Simulation summary

A defect pair of P at the Si position and a Si vacancy in zircon (ZrSiO₄) was studied in HSE (remark: P_Si–v_Si can rearrange into a lower defect; v_Si can rearrange into a lower defect), where its complex binding energy (energy released on pairing) for (P_Si-V_Si) (q = -3) from P_Si (q = +1) + V_Si (q = -4) equals 1.07 eV.

Mg at the In position in luzonite-type InGa₃As₄ was studied in DD-RSH-CAM, where its acceptor ionization energy (-/0) equals 0.03 eV and its (-/0) charge transition level below the CBM equals 1.11 eV.